Simulation summary

| Crystal | Case | Theory | Remark | ¹⁷O quadrupole coupling constant (C_Q) [MHz] |
|---|---|---|---|---|
| InGaZnO4 (amorphous) | O atom (bonded to 1 In and 2 Ga; 2.89 Å from the defect) at interstitial H (charge -1; as a hydroxyl; nearest metals Ga at 2.5 Å, Zn at 2.7 Å, In at 3.0 Å, In at 3.2 Å and Zn at 3.6 Å) | LAK on r2SCAN geometries | such values missed their lab check; a learned potential made the glass; metals trap two of the electrons, and in HSE06 such forms are almost never as stable as charge +1; includes a lasting rearrangement of the glass | 4.63 |